* AgZnIn2 (R-3m): DFT-LDA (remark: doubtful) average Fermi velocity 9.385 10⁵ m/s
* Pd2AuCuSn4 (P-3m1, no. 164): GGA-PBEsol minimum optical phonon frequency ω_min at the Γ point (imaginary modes negative) 58.73 cm-1